crystal  case  theory  remark  result
surface reaction MoF5* → MoF4* + F* on silicon-terminated Mo3Si(110) precovered with 5.9 CH3/nm²  1.35 nm² surface supercell  harmonic transition-state theory on r2SCAN+rVV10//rev-vdW-DF2  the same calculation in rev-vdW-DF2 missed its lab check on clean surfaces' barriers; the surface itself rearranges; the layer rearranges into a higher form than its reference, and a lower one may exist; may be too fast, as any rise to the separated fragments isn't counted; further bonds break past the saddle  log10 of the reaction probability per collision from the gas (300 °C, if the layer doesn't block it) 0.0
reaction Ru(CH2CHCH2)2(cod)* → Ru(cyclo[CCH2CH2CHCHCH2CH2CH])(CH2CHCH2)2* + H* on Ru(0001) precovered with 7.5 NH per nm²  1.59 nm² cell, cod: 1,5-cyclooctadiene  harmonic transition-state theory on RPBE//rev-vdW-DF2  the layer has a lower arrangement that the search missed; may be too fast, as any rise to the separated fragments isn't counted  log10 of the reaction probability per collision from the gas (300 °C, if the layer doesn't block it) -27.3
decomposition of Ni(CO)4* to Ni(CO)3* + CO* on C2H5-covered Al/Ni-terminated NiAl(110) at 4.3 C2H5/nm²  0.94 nm² surface supercell  harmonic transition-state theory on RPBE//rev-vdW-DF2  the layer rearranges into a higher form than its reference, and a lower one may exist; any barrier to entering the layer is left out; may be too fast, as any rise to the separated fragments isn't counted  log10 of the reaction probability per collision from the gas (300 °C, if the layer doesn't block it) -21.6
dissociation of adsorbed HCl into adsorbed Cl and H on Si-terminated NbSi2(10-12) precovered with 9.1 Cl per nm²  1.53 nm² surface supercell  harmonic transition-state theory on r2SCAN+rVV10//rev-vdW-DF2  the same calculation in rev-vdW-DF2 missed its lab check on clean surfaces' barriers; the layer has a lower arrangement that the search missed; the surface itself rearranges; counts from the reactant's rearranged layer; the search may have missed a lower arrangement of the layer; may include a further rebuilding of the surface  log10 of the reaction probability per collision from the gas (300 °C, if the layer doesn't block it) -9.0
SiCl4* → SiCl3* + Cl* on Si-terminated CoSi2(111) with 9.0 Cl nm⁻² preadsorbed  1.12 nm² surface supercell  harmonic transition-state theory on RPBE//rev-vdW-DF2  the barrier may be too high, as the path starts above the reactants' lowest state; the saddle has no imaginary mode on a rigid slab; the surface itself rearranges; the layer rearranges into a higher form than its reference, and a lower one may exist; may include a further rebuilding of the surface; the saddle is mainly another motion than the bond's breaking; may be too fast, as any rise to the separated fragments isn't counted  log10 of the reaction probability per collision from the gas (300 °C, if the layer doesn't block it) -43.6
Ir(hfac)(CO)2* → Ir(CF3C(O)CC(CF3)O)(CO)2* + H* on Ir(111) with 11.2 Al atoms nm⁻² preadsorbed  1.61 nm² cell, hfac: hexafluoroacetylacetonate  harmonic transition-state theory on RPBE//rev-vdW-DF2  the surface itself rearranges; the layer rearranges into a higher form than its reference, and a lower one may exist; the search may have missed a lower arrangement of the layer; only an estimate, as no saddle converged; may be too fast, as any rise to the separated fragments isn't counted; further bonds break past the saddle  log10 of the reaction probability per collision from the gas (300 °C) 0.0
(CH3)3CNH2* → CH3C(CH2)(CH3)NH2* + H* on Rh(111) precovered with 7.9 CO/nm²  1.01 nm² surface supercell  harmonic transition-state theory on RPBE//rev-vdW-DF2  any barrier to entering the layer is left out; may be too fast, as any rise to the separated fragments isn't counted  log10 of the reaction probability per collision from the gas (300 °C, if the layer doesn't block it) -15.8
the reaction MoCl4* → MoCl3* + Cl* on Mo(321) precovered with 5.4 Al per nm²  1.11 nm² cell  harmonic transition-state theory on optB88-vdW//rev-vdW-DF2  the same calculation in rev-vdW-DF2 missed its lab check on clean surfaces' barriers; may be too fast, as any rise to the separated fragments isn't counted  log10 of the reaction probability per collision from the gas (300 °C) 0.0
AlH(CH3)2* → Al(CH3)2* + H* on Al-terminated RuAl(100) with 3.1 Cp nm⁻² preadsorbed  1.61 nm² surface supercell  harmonic transition-state theory on optB88-vdW//rev-vdW-DF2  the same calculation in rev-vdW-DF2 missed its lab check on clean surfaces' barriers; any barrier to entering the layer is left out  log10 of the reaction probability per collision from the gas (300 °C, if the layer doesn't block it) -6.0
AlH(CH3)2* dissociation to AlH(CH3)* and CH3* on the Al-terminated Al3Ti(110) surface at a precoverage of 8.6 Br nm⁻²  1.4 nm² surface supercell  harmonic transition-state theory on optB88-vdW//rev-vdW-DF2  the same calculation in rev-vdW-DF2 missed its lab check on clean surfaces' barriers; the layer has a lower arrangement that the search missed; the barrier may be far too high, as the path may not begin at the reactant's lowest pose; the surface itself rearranges; counts from the reactant's rearranged layer; may include a further rebuilding of the surface; only an estimate, as no saddle converged  log10 of the reaction probability per collision from the gas (300 °C, if the layer doesn't block it) -11.5
the reaction SiH3N(CH3)2* → SiH2N(CH3)2* + H* on Co/Si-terminated CoSi(100) precovered with 3.4 N(CH3)2 per nm²  1.17 nm² cell  harmonic transition-state theory on rev-vdW-DF2  this method missed its lab check on clean surfaces' barriers; the layer rearranges into a higher form than its reference, and a lower one may exist; may be too fast, as any rise to the separated fragments isn't counted  log10 of the reaction probability per collision from the gas (300 °C, if the layer doesn't block it) 0.0
reaction Ti(CH3)2Cp2* → Ti(CH3)Cp2* + CH3* on Si-terminated C54-TiSi2(111) precovered with 2.8 (Cp) per nm²  1.82 nm² surface supercell  harmonic transition-state theory on RPBE//rev-vdW-DF2  any barrier to entering the layer is left out; no saddle, and the path may rise further; may be too fast, as any rise to the separated fragments isn't counted  log10 of the reaction probability per collision from the gas (300 °C, if the layer doesn't block it) -14.7
the reaction SiH3N(CH3)2* → N(CH3)2* + SiH3* on Ni-terminated δ-Ni2Si(100) (axes b < a < c) precovered with 5.7 Cl per nm²  1.05 nm² cell  harmonic transition-state theory on RPBE//rev-vdW-DF2  the layer rearranges into a higher form than its reference, and a lower one may exist; may be too fast, as any rise to the separated fragments isn't counted  log10 of the reaction probability per collision from the gas (300 °C, if the layer doesn't block it) -15.0
reaction AlCl* → Al* + Cl* on Al/Rh-terminated RhAl(110) precovered with 4.9 AlCl per nm²  1.01 nm² surface supercell  harmonic transition-state theory on RPBE//rev-vdW-DF2  the barrier may be too high, as the path starts above the reactants' lowest state; any barrier to entering the layer is left out  log10 of the reaction probability per collision from the gas (300 °C, if the layer doesn't block it) -1.5
Si3H8* → SiH3SiH2SiH2* + H* on Si-terminated HfSi(210) (b < c < a)  -  harmonic transition-state theory on optB88-vdW//rev-vdW-DF2  the same calculation in rev-vdW-DF2 missed its lab check on barriers  log10 of the reaction probability per collision from the gas (300 °C) 0.0
the reaction Si2H6* → 2 SiH3* on Si-terminated tetragonal MoSi2(112) precovered with 4.0 N(CH3)2 per nm²  1.24 nm² cell  harmonic transition-state theory on RPBE//rev-vdW-DF2  the barrier may be too high, as the path starts above the reactants' lowest state  log10 of the reaction probability per collision from the gas (300 °C, if the layer doesn't block it) -28.9
reaction Cu(dmap)2* → Cu(dmap)* + dmap* on Al-terminated θ-CuAl2(001) precovered with 21.9 Cu per nm²  1.83 nm² cell, dmap: 1-dimethylamino-2-propoxide  harmonic transition-state theory on rev-vdW-DF2  this method missed its lab check on clean surfaces' barriers; the layer has a lower arrangement that the search missed; the saddle has no imaginary mode on a rigid slab; the layer rearranges into a lower form than its reference; the layer is metastable; may be too fast, as any rise to the separated fragments isn't counted  log10 of the reaction probability per collision from the gas (300 °C) 0.0
dissociation of adsorbed Ni(CH2CHCH2)2 into adsorbed Ni(CH2CHCH2) and CH2CHCH2 on mixed Ni/Si-terminated NiSi(111) precovered with 7.8 nickel atoms per nm²  1.16 nm² surface supercell  harmonic transition-state theory on rev-vdW-DF2  this method missed its lab check on clean surfaces' barriers; the barrier may be far too high, as the path may not begin at the reactant's lowest pose; may be too fast, as any rise to the separated fragments isn't counted  log10 of the reaction probability per collision from the gas (300 °C) 0.0
reaction C6H6* → cyclo[CCHCHCHCHCH]* + H* on Si-terminated tetragonal WSi2(112) precovered with 14.5 Si per nm²  1.24 nm² surface supercell  harmonic transition-state theory on r2SCAN+rVV10//rev-vdW-DF2  the same calculation in rev-vdW-DF2 missed its lab check on clean surfaces' barriers; the search may have missed a lower arrangement of the layer  log10 of the reaction probability per collision from the gas (300 °C) -3.0
reaction AlH3(N(CH3)3)* → AlH2(N(CH3)3)* + H* on Al-terminated Al3Ta(110) precovered with 17.9 Ta per nm²  1.4 nm² surface supercell  harmonic transition-state theory on r2SCAN+rVV10//rev-vdW-DF2  the same calculation in rev-vdW-DF2 missed its lab check on clean surfaces' barriers; no saddle, as the path falls straight to the products; may be too fast, as any rise to the separated fragments isn't counted  log10 of the reaction probability per collision from the gas (300 °C) 0.0
reaction ScCp2Cl* → Sc(cyclo[CCHCHCHCH])CpCl* + H* on Al/Sc-terminated Al3Sc(111) precovered with 10.3 Sc per nm²  2.03 nm² surface supercell  harmonic transition-state theory on optB88-vdW//rev-vdW-DF2  the same calculation in rev-vdW-DF2 missed its lab check on clean surfaces' barriers; the surface itself rearranges; may be too fast, as any rise to the separated fragments isn't counted  log10 of the reaction probability per collision from the gas (300 °C) 0.0
the reaction SiH2Cl2* → SiHCl2* + H* on Si-terminated MnP-type RhSi(011) (axes b < a < c) precovered with 10.1 F per nm²  1.58 nm² cell  harmonic transition-state theory on RPBE//rev-vdW-DF2  the layer has a lower arrangement that the search missed; the surface itself rearranges; counts from the reactant's rearranged layer; may include a further rebuilding of the surface; any barrier to entering the layer is left out  log10 of the reaction probability per collision from the gas (300 °C, if the layer doesn't block it) -12.4
surface reaction TaI5* → TaI4* + I* on silicon-terminated TaSi2(10-12) precovered with 3.9 N(CH3)2/nm²  1.53 nm² surface supercell  harmonic transition-state theory on rev-vdW-DF2  this method missed its lab check on clean surfaces' barriers; the surface itself rearranges; may be too fast, as any rise to the separated fragments isn't counted  log10 of the reaction probability per collision from the gas (300 °C, if the layer doesn't block it) -2.1